Compound, Symmetry, Method, Remark, Longitudinal speed of sound in a polycrystal [km/s], Transverse speed of sound in a polycrystal [km/s], Elastic Debye temperature [K]
Ga3AlCO4, "Cc, No. 9", DFT-PBEsol, -, 6.709, 3.632, 508.2
Ag2La2Sr2Se5S, "C2/m, No. 12", DFT-PBEsol, -, 3.718, 2.011, 224.3
GaIrMn, "I4mm, No. 107", DFT-PBEsol, not the ground state, 5.235, 2.778, 393.7
Cu4AuSb, "F-43m, No. 216", PET-OMat-S (machine-learned potential), -, 3.918, 1.804, 246.5
PtRu, "P4/mmm, No. 123", DFT-PBEsol, -, 5.594, 3.113, 427.0
Sc2TeSe, "R-3m, No. 166", DFT-PBEsol, -, 4.799, 2.584, 306.7
AgMo3, "Pm-3n, No. 223", EAM (force field), -, 6.360, 3.385, 441.6
BiAgBaSr, "F-43m, No. 216", DFT (LDA), -, 2.994, 1.642, 171.8
Zn4Au2Pt3Rh3, "I4/mmm, No. 139", DFT-PBEsol, -, 4.352, 1.966, 272.4
Mn4ZrHf, "F-43m, No. 216", PET-OMat-S (machine-learned potential), -, 4.412, 1.842, 255.8
Ir9NbTi2, "P-3m1, No. 164", DFT-r2SCAN, -, 5.707, 3.310, 448.3
Sc4Se3S, "Pm-3m, No. 221", PET-OMAD-S (machine-learned potential), -, 5.576, 3.020, 375.8
BeZn3S4, P-43m, DFT-PBEsol, -, 5.952, 3.233, 410.7
NdNi4Ag, F-43m, MACE-MPA-0 (machine-learned potential), -, 4.635, 2.419, 327.7
TiIr7, Fm-3m, GFN1-xTB (tight binding), -, 4.374, 2.627, 351.1
Hg3GaAu4Mg4, "P-43m, No. 215", MACE-MPA-0 (machine-learned potential), -, 2.474, 0.694, 83.11
Mg4Te3O, P-43m, rVV10, -, 4.153, 1.997, 223.1
PbHfSr4O8, "P2/m, No. 10", DFT-PBEsol, -, 5.173, 2.812, 378.7
CdPd2Zr, "Fm-3m, No. 225", PET-OMAD-S (machine-learned potential), -, 4.393, 1.924, 250.9
In3AlPAsSb2, "Cm, No. 8", MACE-MPA-0 (machine-learned potential), -, 3.860, 1.980, 212.4
TaNbPt, Fmmm, DFT-PBEsol, -, 5.000, 2.589, 333.5
Cd6Te5Se, "Cm, No. 8", DFT-PBEsol, -, 3.242, 1.550, 161.7
Sn2TlKBr6, "R3, No. 146", DFT-HSE06, -, 1.404, 0.777, 74.99
Pd4ZrHf, "F-43m, No. 216", MACE-MPA-0 (machine-learned potential), -, 4.666, 2.319, 298.8
Zn4Ru6SiGe, "C2/m, No. 12", DFT-HSE06, -, 5.781, 3.053, 429.8
CdMg5TeS2Se3, "Pmm2, No. 25", DFT-PBEsol, -, 5.198, 3.030, 365.0
SnAlTa6, "Pm-3, No. 200", MACE-MPA-0 (machine-learned potential), -, 4.406, 2.234, 284.4
Hf2N2Se, "Immm, No. 71", DFT-PBEsol, -, 4.955, 2.649, 342.0
RhRu3, "Pm-3m, No. 221", DFT (LDA), -, 7.087, 4.159, 582.2
CuAuAgSbSe4, "I-4, No. 82", DFT-PBEsol, -, 3.439, 1.347, 155.5
HgV3, "Pm-3n, No. 223", SevenNet-0 (machine-learned potential), -, 4.600, 1.653, 223.8
Ga2InRu6Nb3, "Immm, No. 71", DFT-PBEsol, -, 6.116, 3.263, 441.9